Co16 Ga1 Ru47 (Cm, No. 8) / DFT (r2SCAN) / net spin moment: 0.0 μ_B/atom
Y3CuO6 (P-1) / DFT (r2SCAN) / elastic shear modulus: 68 GPa / Young modulus: 178 GPa